Computed values

| formula | space group | system | functional | lowest optical phonon at the zone centre (negative if imaginary) [cm⁻¹] |
|---|---|---|---|---|
| nickel monosilicide (NiSi) | Pmmn | (010) in-plane biaxial strain of +1.2% | DFT-LDA | 180.2 |
| zinc tin nitride (ZnSnN₂) | R3̄m | in the ZnGeN₂ lattice | DFT (PBE) | 140.7 |